First-principles data

According to r2SCAN+rVV10//rev-vdW-DF2, the reaction MoI2* → MoI* + I* on Mo(111) (remark: the same calculation in rev-vdW-DF2 missed its lab check) has an intrinsic activation energy of the surface step, from the adsorbed reactant of 0.44 eV.
According to LAK on r2SCAN geometries, an In atom (bonded to 6 O; 3.59 Å from the defect) at an O vacancy holding two H (charge +2; as one H on metal and a hydroxyl; the missing O was bonded to 2 In and 2 Zn; nearest metals Zn at 1.8 Å, Zn at 2.3 Å, In at 2.5 Å, In at 2.6 Å and Zn at 2.8 Å) in amorphous In-Zn oxide (In:Zn = 1:3) (remark: such values missed their lab check, which had only other elements; a learned potential made the glass) has a ¹¹⁵In NQCC (C_Q) of -310 MHz.
At the scalar-relativistic r2SCAN level, a single gas-phase pair of neutral Mo and Hf atoms (lowest electronic state found, classical scattering by the repulsive part of the potential, Hf striking Mo at rest, by laboratory energy) (remark: not checked against measurements) shows a cross-section for nuclear stopping at an energy of 286 eV of 603 eV Å², a cross-section for nuclear stopping at an energy of 858 eV of 1220 eV Å², a cross-section for nuclear stopping at an energy of 2860 eV of 2430 eV Å² and a cross-section for nuclear stopping at an energy of 8581 eV of 4090 eV Å².
According to PBEsol on r2SCAN geometries, the extrinsic stacking fault on (111) in GaSb (space group F-43m) (remark: not checked against measurements) has a fault energy per unit area of 42.8 mJ/m².
According to rev-vdW-DF2, the reaction Sc(N(CH3)2)* → Sc* + N(CH3)2* on Al/Sc-terminated Al3Sc(111) (remark: this method puts whole depositions too far uphill) has a reaction energy relative to isolated adsorbed species, without coadsorbate interactions of 0.91 eV.
Measurements on Si (Fd-3m) find a defect level above the valence band of 0.39 eV (for Co, acceptor) and a defect level below the conduction band of 0.39 eV (for Co, single acceptor, substitutional Co, n-type, DLTS and Laplace DLTS). At the r²SCAN level, a cobalt substitutional in diamond cubic Si (net spin 1 μB at charge 0 and 2 μB at charge -1) (remark: may be a broken-symmetry spin state; this method missed its lab check) shows an ε(0/-) − E_v of 0.49 eV and an E_c − ε(0/-) of 0.28 eV.
At the rev-vdW-DF2 level, HCl on the mixed aluminum/nickel-terminated NiAl (110) surface shows a r(Cl–H) within the adsorbate of 1.32 Å.
At the DD-RSH-CAM level, Er on Si's site in GeSi3 (space group P-4m2) (an ordered alloy, on the 2g site with 2 Si + 2 Ge neighbours at a mean 2.38 Å) (remark: a charge may not be stable; this method missed its lab check on levels) shows a ZPL energy for electron capture by the 0 charge state of 0.64 eV.
According to r2SCAN+rVV10, near-interface regular In–O bond, a-Al₂O₃ on a-InGaZn₄O₇ (2.0 Å into the amorphous InGaZn4O7 from interface 2, total charge 0, reaction: among the atoms of In-O + HF, a step that breaks In-O, Zn-F, Zn-O, Zn-O, O-H and Al-O and forms In-F, Zn-O, Zn-O, Zn-F, O-Al, Al-O and O-H) (remark: one path at one site in one model; not checked against measurements) has a ΔE_IS vs. neutral site + HF(g) of -0.34 eV and an energy of the final state with respect to the neutral site plus free HF of -0.84 eV.
At the optB88-vdW//rev-vdW-DF2 level, the reaction SiC* → C* + Si* on Si-terminated PtSi(011) (axes b < a < c) (remark: the same calculation in rev-vdW-DF2 missed its lab check) shows an intrinsic activation energy of the surface step, from the adsorbed reactant of 1.27 eV.
According to ωB97X-D3(BJ), the transition state of the gas-phase ligand exchange Ti(N(CH3)2)4 + Si2H6 → TiH(N(CH3)2)3 + CH3N(CH3)SiH2SiH3 (singlet path) has an imaginary frequency magnitude of 81 cm-1, a r(Ti–Si) for the extra bond linking the two reactants of 2.94 Å, a Mayer bond order (MBO) of the additional Ti–Si bond linking the reactants of 0.16 and a total Hirshfeld charge of the reactant 1 fragment of 0.20 e.
According to HSE06 + transition-state theory with r2SCAN prefactors, V_O in low-density a-InGaZnO₄ (4.75 g/cm³) (168-atom sample no. 1) (remark: a learned potential made the glass; not checked against measurements) has an activation energy of the defect's diffusivity at charge +2, 100 to 400 °C of 1.57 eV and a log10 of the diffusion pre-exponential factor D_0 in cm²/s, charge state +2, 100 to 400 °C of -1.5.
At the r2SCAN with HSE06 band edges level, the silver interstitial in beta-Ga₂O₃ (in the growth that favours it most, with chemical potentials relative to the elements of 0 eV for Ag) (remark: a lower state may be missing; an unsure finite-size correction; not checked against measurements) shows a formation energy E_f of the defect with charge +5 for a Fermi level at the top of the valence band of -0.45 eV and a formation energy E_f of the defect with charge +3 for a Fermi level at the top of the valence band of -0.60 eV.
According to r2SCAN + T-matrix and Boltzmann transport, phosphorus replacing oxygen in bixbyite In₂O₃ (charge +1, P relaxed off the site, no free-carrier scattering, 1e20 defects/cm³) (remark: this method missed its lab check on dopants that give free carriers) has a ⟨τ_ph-def⁻¹⟩ at 0.5 THz (mass difference only) of 0.00026 ns⁻¹, a ⟨τ_ph-def⁻¹⟩ at 1 THz (mass difference only) of 0.0041 ns⁻¹, a ⟨τ_ph-def⁻¹⟩ at 1.5 THz (mass difference only) of 0.020 ns⁻¹, a ⟨τ_ph-def⁻¹⟩ at 2 THz (mass difference only) of 0.065 ns⁻¹, a ⟨τ_ph-def⁻¹⟩ at 3 THz (mass difference only) of 0.24 ns⁻¹ and a ⟨τ_ph-def⁻¹⟩ at 4 THz (mass difference only) of 0.32 ns⁻¹.
At the HISS level, H interstitial in 3:1:1 (In:Ga:Zn) amorphous In-Ga-Zn oxide (168-atom sample no. 7, Fermi level at the conduction band minimum, against ½H2) (remark: a learned potential made the glass; the activation energy is too high, to judge by measurements) shows a combined formation (lowest) and long-range migration energy, E_f + E_b, in the +1 charge state of 0.15 eV.
At the ωB97M-V//ωB97X-D3(BJ) level, the gas-phase dissociation MoO(NMe2)2⁺ → Mo(NMe2)2⁺ + O (remark: not checked against measurements) shows a ΔE_diss(0 K) of 6.21 eV.
At the ωB97M-V//ωB97X-D3(BJ) level, gaseous AsEt3 (name: triethylarsine) shows a cation relaxation energy (E_relaxed − E_neutral geometry) of -0.66 eV.
According to PBE0-D3(BJ), gaseous PMe2(iPr) has a permanent dipole moment of 1.34 D, a highest occupied molecular orbital (HOMO) energy of -6.28 eV, a theoretical frontier orbital energy gap of 6.11 eV, a zero-point vibrational energy of 445.0 kJ mol⁻¹, an absolute entropy at 298 K (standard state) of 380 J/(mol K) and a harmonic IR peak position of the most intense band of 3037 cm-1.
According to r²SCAN, an O atom (bonded to 1 Ga and 3 Zn; 3.26 Å from the defect) at an O vacancy (charge +2; the missing O was bonded to 1 In, 2 Ga and 1 Zn; nearest metals Ga at 1.9 Å, Ga at 2.2 Å, Zn at 2.3 Å, In at 2.7 Å and Ga at 3.0 Å) in amorphous In-Ga-Zn oxide (In:Ga:Zn = 2:3:1) (remark: not checked against measurements; a learned potential made the glass; without the cell's charged background, about 0.2 eV higher per unit of positive charge; with the core hole its sign may differ) has an O 1s XPS binding energy shift (initial-state approximation) referenced to the mean of all O sites in the defect-free film of 0.60 eV and an initial-state O 1s core-level shift (CLS) from the same atom's binding energy in the pristine structure of -0.02 eV.
At the HSE06 level, carbon replacing nitrogen paired with a vacant boron site in c-BN (in its lowest form at each charge) (remark: not checked against measurements) shows a relaxation volume ΔV_rel of the -2 charge state, Fermi energy at the valence band edge of 3.2 Å3, a relaxation volume ΔV_rel of the -2 charge state, Fermi energy at the conduction band edge of 2.2 Å3, a rate of change of the formation energy with equibiaxial tensile strain in (001), charge -2, Fermi level at the top of the valence band of -127 meV/%, a dE_f/dε for uniaxial stress ∥ [110] (ε > 0 in tension, q = -2, E_F = E_VBM, min. over orientations) of -132 meV/% and a maximum strain derivative of the defect formation energy over orientations, uniaxial tension along [110], charge state -2, Fermi level at the VBM of 4 meV/%.
At the r2SCAN on r2SCAN+rVV10 geometries level, the reaction Si-CH3 + NH3 → Si-NH2 + CH4 of one molecule with one Si-CH3 bond in hydrogenated amorphous silicon carbonitride (SiCN:H) with 39% H (modelled as Si36N22C28H54) (at one 1.87 Å bond picked as typical, with the attacked Si bonded to 2 N and 2 C, and the leaving C to 3 H and 1 Si at angles of 107°, 111° and 115° to the bond) (remark: barely checked against measurements; the glass is a bond-switching model; probably about 0.2 eV too low, to judge by coupled cluster on molecules) shows an E_TS (vs. free gas + empty glass) of 2.51 eV.
At the r²SCAN level, an In dangling bond (backed by two As and one O) with added Cl near the interface of HfO2 on In-terminated InAs(001) (0.2 Å into the InAs from interface 1, the upper cation-terminated (001) face of InAs against HfO2) (remark: one site in one model; shallow levels aren't counted; a lower structure may be missing; the passivant also bonds to other atoms) shows a charge state stable throughout the band gap of InAs of 0.00 e.
At the r2SCAN+rVV10//rev-vdW-DF2 level, SiH₂Br₂* on tetragonal MoSi₂(110) (Mo/Si termination) (remark: the same calculation in rev-vdW-DF2 missed its lab check; a pose with a barely broken bond is lower; some starts fell apart, so it may be short-lived) shows an E_ad (negative = bound) of -2.06 eV and an E_form (ref. HBr(g), SiH₄(g), H₂(g)) of -3.66 eV.
According to transition-state theory on HSE06-D3(BJ)//r2SCAN+rVV10, MoCl5 adsorbed on a full inhibitor layer of hexafluoroacetylacetone (enol) (bound by Hhfac + NH2* → C5HO2F6* + NH3; 1.7 per nm²) on a-Si₃N₄ surface bearing 4.3 NH₂ groups and 4.3 NH groups per nm² (1.16 nm² cell) (remark: not checked against measurements; its electronic state is in doubt; one patch of a glass that a learned potential made; the slab has a lower form; with estimated vibrations) has a 250 °C rate constant for desorption as the intact molecule, as log10(k/s⁻¹) of 13.0.